Calculated properties

crystal	symmetry	system	functional	remark	result
clean Mo(110)	-	full inhibitor layer of benzotriazole (bound by benzotriazole → C6H5N3*), 1.54 nm² slab cell, inhibitor loading 2.0 molecules/nm²	r2SCAN+rVV10	sensitive to the site	work function 3.53 eV
pseudomorphic Ni on Pd(111)	-	2 monolayers	r2SCAN+rVV10	the slab's magnetism may be an artefact	work function 4.26 eV; d$_{min}$ between first-ML atoms and substrate Pd 2.57 angstrom; Bader charge per atom in the first layer 0.24 e; absolute value of the Hirshfeld-projected spin moment per atom, top layer 0.86 Bohr magnetons; E$_{d}$ − E$_{F}$ of the surface layer -1.55 eV
CN-covered Hf/N-terminated HfN(100)	-	cell cross-section 1.03 nm^2	rev-vdW-DF2	the surface itself rearranges	work function of the adsorbate-covered surface at 7.8 per nm² 6.04 eV; Bader net charge per adsorbed species (mean) at 7.8/nm² -0.68 e
an adlayer of OH on Mo/Si-terminated tetragonal MoSi2(110)	-	1.25 nm² cell	rev-vdW-DF2	at best metastable in rev-vdW-DF2	work function of the adsorbate-covered surface at 13.6 per nm² 5.17 eV; Bader net charge per adsorbed species (mean) at 13.6/nm² -0.70 e; work function of the adsorbate-covered surface at 16.8 per nm² 5.55 eV; Bader net charge per adsorbed species (mean) at 16.8/nm² -0.66 e
CH$_{3}$C adsorbed on Al-terminated θ-CuAl$_{2}$(001)	-	cell cross-section 1.46 nm^2	rev-vdW-DF2	the surface itself rearranges; lies above a mixture of thinner and denser layers in rev-vdW-DF2	work function of the adsorbate-covered surface at 4.1 per nm² 4.07 eV; Bader net charge per adsorbed species (mean) at 4.1/nm² -2.03 e; work function of the adsorbate-covered surface at 6.2 per nm² 4.13 eV; Bader net charge per adsorbed species (mean) at 6.2/nm² -1.99 e
TiN	Fm-3m	freestanding 0.75 nm (110) film, 5-layer slab	RPBE on rescaled r2SCAN geometries	this method missed its lab check on elements' work functions	work function 2.89 eV
IrAl	Pm-3m	freestanding 1.91 nm (110) film, 9-layer slab	PBEsol on rescaled r2SCAN geometries	this method missed its lab check on elements' work functions	work function 5.13 eV
Co adatom layer on CoAl(110) terminated by both Al and Co atoms	-	cell cross-section 0.91 nm^2	rev-vdW-DF2	the program warned about an electronic state	work function of the adsorbate-covered surface at 1.1 per nm² 4.61 eV; Bader net charge per adsorbed species (mean) at 1.1/nm² -0.37 e
F-adsorbed Al(110) (θ = 13.3 F/nm², initially adsorbate-free surface)	-	0.90 nm^2 surface supercell	RPBE//r2SCAN+rVV10	a rebuilt layer, which a real surface needn't reach; r2SCAN+rVV10 missed its lab check on level shifts	work function 4.80 eV; work function change relative to the unmodified surface 0.77 eV
pseudomorphic Ru film on Zn(0001)	-	2-ML overlayer	r2SCAN+rVV10	-	work function 5.16 eV; d$_{min}$ between first-ML atoms and substrate Zn 2.69 angstrom; Bader charge per atom in the first layer -0.06 e; absolute value of the Hirshfeld-projected spin moment per atom, top layer 0.02 Bohr magnetons; E$_{d}$ − E$_{F}$ of the surface layer -1.82 eV
one Re atom on a substrate-free 1H-TaS$_{2}$ single layer with an isolated S vacancy in the upper atomic plane of S	-	as adsorbed, incident from above, supercell with 47 atoms in the sheet	rev-vdW-DF2	-	Φ (atom side) 5.78 eV
adlayer of NO on the Al-terminated (110) surface of Al$_{3}$Ti	-	cell cross-section 1.4 nm^2	rev-vdW-DF2	the surface itself rearranges	work function of the adsorbate-covered surface at 4.3 per nm² 4.86 eV